Crystal; Space group; System; Functional; Remark; Result
BaMgS₂(001) surface; Pnma; 20.7 Å slab; HSE06; -; "mean distance to the nearest neighbour 2.602 Å; distance between the film's outermost nuclei 19.56 Å; shortest distance between two atoms 2.377 Å"
Ta₂Co₃Au₂; R-3m; -; EAM (force field); -; volume 15.4 Å³/atom
V₅Se₄(101) surface; I4/m; 12.3 Å slab; HSE06; doubtful: it includes the strain energy of another functional's geometry; surface energy 1.18 J/m2
WMo₃Cu₂Al₁₀; Cmmm; Mn_Mo (next to 12 Al), sublattice concentration 1/6; GGA-PBEsol; -; "density of states within about 0.4 eV of the Fermi level 0.216 states/eV per atom; spin polarisation near the Fermi level 8.39 %; net spin moment of the cell 1.542 μB; largest spin moment on one atom 1.872 μB"
CaLaAgTe3; P21/m; (010) surface, 4.3 Å film; HISS+SOC; -; theoretical band gap 2.61 eV
MgPd₇Te₂; Fmmm; I_Te, sublattice concentration 1/6; GAM; -; density of states within about 0.4 eV of the Fermi level 0.489 states/eV per atom
RhNiAl₂; -; (110)-oriented film, about 12 Å thick, with gallium in place of the outermost aluminum; HSE06; -; theoretical band gap 0.00 eV
Sn₂GeS₂Se₄; C2/m; two-dimensional (2D) nanosheet, 1-layer; PET-OMat-S+D3(BJ) (machine-learned potential); -; formation energy -0.26 eV/atom
Sc₅PtAu₄; P4/mmm; -; PET-OMat-S (machine-learned potential); -; bulk modulus 106 GPa
ordered Al₀.₅Ga₀.₅N; P3m1; neutral V_Al (site 1 of 2), 32-atom cell, μi = μi(pure element); GGA-PBEsol; doubtful; formation energy 9.08 eV
TiPtSi2; Pmn21; (100) surface, 6.0 Å film; r2SCAN+SOC; doubtful: it includes the strain energy of another functional's geometry; surface energy 1.18 J/m2
Ga3AlAs2Sb2; Cmm2; neutral Ga-on-Al antisite, 32-atom cell, from the pure elements; r²SCAN; -; formation energy 0.18 eV
K₂MgC₂O₆; R-3m; B_C, sublattice concentration 1/8; GGA-PBEsol; -; substitution energy -0.71 eV
BaCdCr₂O₈; I-4m2; -; r²SCAN; -; volume 15.4 Å³/atom
In₄N₃P; Pm; S_N (site 2 of 3), sublattice concentration 1/12; r²SCAN; -; "lattice constant a 6.126 Å; lattice constant b 3.738 Å; lattice constant c 6.456 Å; mean distance from the doped site to its 4 nearest neighbours 2.552 Å; change in volume per atom 3.863 %"
LaY₄As₅(110) surface; C2/m; 7.8 Å slab; BLYP; -; theoretical band gap 0.53 eV